First-principles data

With r²SCAN, we obtain for wurtzite GaN co-doped with Ca (16.7% of cation sites) and Zr (16.7% of cation sites) (film orientation (0001), biaxial strain +2%, one Ga32Ca8Zr8N48 SQS, switching path: uniform, via layered hexagonal) (remark: not checked against measurements) a switching barrier of 250.3 meV per formula unit, an energy of the reversed state relative to the start, with the dopants left in place of -2.1 meV per formula unit and a spontaneous polarization (half the charge switched along c) of 103.1 μC/cm².

With PBEsol, we obtain for wurtzite AlN co-doped with Ga (8.33% of cation sites) and Lu (8.33% of cation sites) (σ = 0, Al40Ga4Lu4N48 SQS (one configuration), lowest path found for P reversal of 48 f.u., no constraint on the path) (remark: not checked against measurements) a switching barrier of 84.6 meV per formula unit.

Calculations on wurtzite Zn0.67Mg0.33O with S on 2.08% of the anion sites (stress-free, one quasi-random Zn32Mg16O47S cell, uniform polarization reversal through the layered hexagonal structure) with r2SCAN+rVV10 (remark: not checked against measurements) yield a switching barrier of 61.8 meV per formula unit, an energy of the reversed state relative to the start, with the dopants left in place of 7.5 meV per formula unit and a spontaneous polarization (half the charge switched along c) of 81.2 μC/cm².

With r2SCAN+rVV10, we obtain for polar Pca21 HfO2 containing 6.25 Y atoms per 100 cation sites and 1.56 compensating vacancies per 100 O sites (dopants successively filling adjacent cation sheets normal to [001]) (stress-free Hf30Y2O63 supercell, lowest-barrier unconstrained polarization reversal pathway found in 32 f.u.) (remark: not checked against measurements) a switching barrier of 56.6 meV per formula unit.

Calculations on wurtzite AlN doped with 8.33% Y on the cation sites (film orientation (0001), biaxial strain 0%, one Al44Y4N48 SQS, switching path: uniform, via layered hexagonal) with r²SCAN (remark: not checked against measurements) yield a switching barrier of 412.1 meV per formula unit and an energy of the reversed state relative to the start, with the dopants left in place of 0.6 meV per formula unit.

With HSE06 on r2SCAN+rVV10 geometries, we obtain for polar orthorhombic Hf0.5Zr0.5O2 whose cation sites are 6.25% La and 6.25% Gd, with 3.12% of the O sites vacant to compensate (σ = 0, Hf14Zr14La2Gd2O62 SQS (one configuration), lowest path found for P reversal of 32 f.u., no constraint on the path) (remark: not checked against measurements) a switching barrier of 82.4 meV per formula unit.

Calculations on wurtzite AlN co-doped with Li (4.17% of cation sites) and Ta (4.17% of cation sites) (σ = 0, Al44Li2Ta2N48 SQS (one configuration), lowest path found for P reversal of 48 f.u., no constraint on the path) with r2SCAN+rVV10 (remark: not checked against measurements) yield a switching barrier of 77.4 meV per formula unit.

Calculations on polar orthorhombic (Pca21) ZrO2 with Sc on 12.5% of the cation sites and W on 6.25% of the cation sites (stress-free, one quasi-random Zr26Sc4W2O64 cell, lowest unconstrained path found for polarization reversal in 32 formula units) with LDA (remark: not checked against measurements) yield a switching barrier of 18.2 meV per formula unit.

Calculations on ZrO2:Zn (Pca2₁, 3.12% cation-site substitution, 1.56% of O sites vacant for charge balance) ((001) film, +2% biaxial strain, Zr31ZnO63 SQS cell, homogeneous polarization switching via Pbcm with O crossing the cation planes) with LDA (remark: not checked against measurements) yield a switching barrier of 123.7 meV per formula unit, an energy of the reversed state relative to the start, with the dopants left in place of 0.0 meV per formula unit and a spontaneous polarization (half the charge switched along c) of 67.4 μC/cm².

Calculations on wurtzite AlN doped with 16.7% Fe on the cation sites (σ = 0, Al40Fe8N48 SQS (one configuration), lowest path found for P reversal of 48 f.u., no constraint on the path) with HSE06 on r2SCAN+rVV10 geometries (remark: not checked against measurements; an electronic state is unsure) yield a switching barrier of 83.1 meV per formula unit.

With LDA, we obtain for polar orthorhombic (Pca21) Hf0.5Zr0.5O2 with Zn on 3.12% of the cation sites and compensating vacancies on 1.56% of the O sites ((001) film at 0% biaxial strain, one quasi-random Zr16Hf15ZnO63 cell, uniform polarization reversal with the polar and spacer layers swapping roles) (remark: not checked against measurements) a switching barrier of 51.1 meV per formula unit, an energy of the reversed state relative to the start, with the dopants left in place of 19.4 meV per formula unit and a spontaneous polarization (half the charge switched along c) of 52.8 μC/cm².

Calculations on polar orthorhombic (Pca21) Hf0.5Zr0.5O2 with Ti on 12.5% of the cation sites (uniform switching through the tetragonal structure, (111) film, ε_biax = 0%, one quasirandom Hf14Zr14Ti4O64 cell) with LDA (remark: not checked against measurements; the tetragonal structure is distorted) yield a switching barrier of 57.4 meV per formula unit, an energy of the reversed state relative to the start, with the dopants left in place of 2.3 meV per formula unit and a spontaneous polarization (half the charge switched along c) of 58.2 μC/cm².

Calculations on wurtzite GaN co-doped with Zn (16.7% of cation sites) and Ge (16.7% of cation sites) (σ = 0, Ga32Zn8Ge8N48 SQS (one configuration), lowest path found for P reversal of 48 f.u., no constraint on the path) with r2SCAN+rVV10 (remark: not checked against measurements) yield a switching barrier of 108.2 meV per formula unit.

Calculations on polar o-ZrO2 co-doped on the cation sublattice with Al (6.25%) and Ta (6.25%) ((001) film, -2% biaxial strain, Zr28Al2Ta2O64 SQS cell, homogeneous polarization switching with polar and spacer layers interchanged) with r²SCAN (remark: not checked against measurements) yield a switching barrier of 44.7 meV per formula unit, an energy of the reversed state relative to the start, with the dopants left in place of 9.8 meV per formula unit and a spontaneous polarization (half the charge switched along c) of 53.9 μC/cm².

With LDA, we obtain for polar Pca2₁ HfO2 with anion-site N at 3.12% and charge-compensating O vacancies at 1.56% of the O sites ((111) orientation, -2% equibiaxial strain, Hf32O61N2 simulation cell, homogeneous P reversal via Pbcm, O traversing the metal-ion planes) (remark: not checked against measurements) a switching barrier of 167.1 meV per formula unit, an energy of the reversed state relative to the start, with the dopants left in place of 24.4 meV per formula unit and a spontaneous polarization (half the charge switched along c) of 66.2 μC/cm².

Calculations on HfO2:Gd (Pca2₁, 6.25% cation-site substitution, 1.56% of O sites vacant for charge balance) ((111) film, +1% biaxial strain, Hf30Gd2O63 SQS cell, homogeneous polarization switching via Pbcm with O crossing the cation planes) with PBEsol (remark: not checked against measurements) yield a switching barrier of 165.0 meV per formula unit, an energy of the reversed state relative to the start, with the dopants left in place of 0.5 meV per formula unit and a spontaneous polarization (half the charge switched along c) of 68.1 μC/cm².